DFT results

RhPt2 (space group P-3m1), biaxially strained by +1.5% in the (0001) plane ({111} in cubic notation) by WC (remark: doubtful: the average over energy may be far from the value at the Fermi level itself, and can even change the other way) => density of states within about 0.4 eV of the Fermi level 1.653 states/eV per atom
3R-CaSi2 (space group R-3m), silicon-site antimony, biaxial ε∥ = -1.2% on (0001), 6.25% Sb by DFT-r2SCAN => density of states within about 0.4 eV of the Fermi level 0.246 states/eV per atom
BaPd2PSb (space group P4mm) by optB86b-vdW (remark: doubtful) => density of states within about 0.4 eV of the Fermi level 0.409 states/eV per atom
WReO6 (space group Pmma), Cl substituting for O (site 5 of 5), 1 in 24 by PW91 (remark: doubtful) => density of states within about 0.4 eV of the Fermi level 0.158 states/eV per atom
TiW3Al2C2 (space group P3m1), tungsten-site tantalum (site 2 of 3), 1 out of 12 by DFT-PBE => density of states within about 0.4 eV of the Fermi level 0.445 states/eV per atom
Li2FeTe2 (space group P-4m2) by DFT-PBE (remark: not the ground state; doubtful) => density of states within about 0.4 eV of the Fermi level 0.682 states/eV per atom, spin polarisation near the Fermi level -83.61 %
CoAl (space group R-3m), Fe substituting for Co, 1 in 16 by optB88-vdW => density of states within about 0.4 eV of the Fermi level 0.937 states/eV per atom, spin polarisation near the Fermi level -24.44 %, net spin moment of the cell 9.899 μB, largest spin moment on one atom 2.018 μB
V6GeSi (space group Pm-3), neutral vacant silicon site, 32-site supercell by PW91 => density of states within about 0.4 eV of the Fermi level 1.262 states/eV per atom